Computed values

Q: What does RPBE//r2SCAN+rVV10 give for initially bare anatase TiO2(001), after replacing 3.1 O per nm² by 2 Cl each (1.28 nm² cell) (remark: a rebuilt layer, which a real surface needn't reach; the starting surface has a lower form)?
A: The shift of the vacuum level from the unmodified surface, relative to the potential deep in the slab is 1.31 eV.

Q: What does r2SCAN+rVV10 give for the (000-1) face of 4H-SiC with one H on each top C atom, after adsorbing 6.1 O atoms per nm² (in-plane supercell area: 0.98 nm2) (remark: a rebuilt layer, which a real surface needn't reach; on the hexagonally stacked one of this polytype's two terraces; this coverage is unstable against its neighbours, or a lower structure was missed; this method missed its lab check on level shifts)?
A: The shift of the vacuum level from the unmodified surface, relative to the potential deep in the slab is 0.20 eV.

Task: estimate the RPBE//r2SCAN+rVV10 result for initially bare tetragonal SrTiO3(001), SrO-ended, after replacing 14.9 O per nm² by S (in-plane supercell area: 1.21 nm2) (remark: a rebuilt layer, which a real surface needn't reach; the slab may be too thin).
Answer: shift of the vacuum level from the unmodified surface, relative to the potential deep in the slab 2.58 eV

Q: What does rev-vdW-DF2//r2SCAN+rVV10 give for the rearranged hydroxylated (OH-terminated) hexagonal La<sub>2</sub>O<sub>3</sub>(0001) surface at an adsorbed HF coverage of 6.7 nm⁻² (in-plane supercell area: 1.20 nm2) (remark: a rebuilt layer, which a real surface needn't reach)?
A: The shift of the vacuum level from the unmodified surface, relative to the potential deep in the slab is 1.22 eV.

Q: What does RPBE//r2SCAN+rVV10 give for initially bare Ge(100), with buckled dimers (p(2×2)), after adsorbing 12.5 S per nm² (1.28 nm² cell) (remark: a rebuilt layer, which a real surface needn't reach; r2SCAN+rVV10 missed its lab check on level shifts)?
A: The shift of the vacuum level from the unmodified surface, relative to the potential deep in the slab is 1.14 eV.

Q: What does rev-vdW-DF2//r2SCAN+rVV10 give for initially bare α-MoO3(010), after replacing 7.0 O per nm² by S (in-plane supercell area: 1.29 nm2) (remark: the slab may be too thin)?
A: The shift of the vacuum level from the unmodified surface, relative to the potential deep in the slab is -0.99 eV.

Q: What does RPBE//r2SCAN+rVV10 give for α-quartz SiO2(10-10) with 7.6 vicinal silanols per nm², after adsorbing 0.8 HF per nm² (in-plane supercell area: 1.31 nm2)?
A: The shift of the vacuum level from the unmodified surface, relative to the potential deep in the slab is 0.00 eV.

Q: What does r2SCAN+rVV10 give for initially bare Si0.5Ge0.5(100), with buckled dimers (p(2×2)), after adsorbing 0.8 O per nm² (1.23 nm² cell) (remark: a rebuilt layer, which a real surface needn't reach; one random arrangement of the alloy; this method missed its lab check on level shifts)?
A: The shift of the vacuum level from the unmodified surface, relative to the potential deep in the slab is 0.01 eV.

Q: What does HSE06//r2SCAN+rVV10 give for initially bare GaN(10-10), after replacing 3.0 N per nm² by 3 Br each (0.99 nm² cell) (remark: a rebuilt layer, which a real surface needn't reach)?
A: The shift of the vacuum level from the unmodified surface, relative to the potential deep in the slab is 1.23 eV.

Q: What does RPBE//r2SCAN+rVV10 give for Br-covered GaAs(110) at a coverage of 17.7 Br atoms/nm², starting from the clean surface (in-plane supercell area: 1.35 nm2) (remark: a lower structure may exist; a rebuilt layer, which a real surface needn't reach; r2SCAN+rVV10 missed its lab check on level shifts)?
A: The shift of the vacuum level from the unmodified surface, relative to the potential deep in the slab is 0.60 eV.